DFT results

When an O atom (bonded to 1 In, 1 Ga and 1 Zn; 2.87 Å from the defect) at an O vacancy holding two H (charge 0; as two H on metals; the missing O was bonded to 2 In, 1 Ga and 1 Zn; nearest metals In at 2.1 Å, Zn at 2.2 Å, Ga at 2.3 Å, In at 2.6 Å and Zn at 3.0 Å) in amorphous-phase InGaZnO$_4$ is calculated with r²SCAN (remark: not checked against measurements; a learned potential made the glass; with the core hole its sign may differ), the initial-state O 1s core-level binding energy shift relative to the O average in the defect-free film is -0.39 eV and the ΔE$_B$(O 1s, initial state) with respect to the same site in the defect-free cell is -0.11 eV.